DFT results

rhombohedral LaNa2O6I in R-3, rhombohedral, Cl_O defect, site fraction 1/18 by SevenNet-l3i5 (machine-learned potential) → substitution energy E_sub 0.8 eV
AuCuSi in F-43m by vdW-DF3-opt1 (remark: without LO-TO splitting) → ω_max(Γ) 284 cm-1
(10-10) trigonal Ga3Rh2Ru surface in P-3m1, trigonal, film thickness 11.0 Å by HSEsol → electron work function 4.6 eV
orthorhombic ordered MoS0.5Se1.5 in Pmc21, orthorhombic, two-dimensional structure, 2-layer by HISS (remark: doubtful) → EA 4.4 eV
tetragonal ZnRh3W2 in P4/mmm, tetragonal by PBEsol → heat of formation -0.3 eV atom⁻¹
(001) orthorhombic ZrSc2N3 surface in Immm, orthorhombic, film thickness 9.5 Å by r2SCAN+D3(BJ) → surface energy γ 3.2 J m⁻²
hexagonal NiRu3 in P-6m2, hexagonal, Au_Ni defect, site fraction 1/9 by r²SCAN → density of states within about 0.4 eV of the Fermi energy 0.975 states/eV per atom
hexagonal Al3Pd5 in P63/mcm, hexagonal by r²SCAN → unit cell dimension a 7.217 Å, lattice constant c 5.226 Å
(100) tetragonal Mg2BaAs2 surface in I4/mmm, tetragonal, film thickness 12.9 Å by PBEsol → ionization potential 3.8 eV
Mo3S2Se3Te in Cm by r2SCAN+D3(BJ)-ATM+SOC → average volume per atom 21 Å³ per atom
tetragonal GaCu7Si2 in I4/mmm, tetragonal by HSE06 (remark: doubtful: it includes the strain energy of another functional's geometry) → heat of formation 0.0 eV atom⁻¹
monoclinic Ni5PdFe4Mn2 in P2/m, monoclinic, neutral v_Fe defect (next to 2 Fe, 2 Mn and 8 Ni), 24-atom host supercell by r²SCAN (remark: doubtful: it relaxed to a cell whose proportions differ from the given one's by over 8%) → density of states within about 0.4 eV of the Fermi energy 0.528 states/eV per atom, spin polarization around the Fermi energy -42.76 %, total spin moment ms of the cell 44.77 Bohr magnetons, maximum atom-resolved spin moment 3.907 Bohr magnetons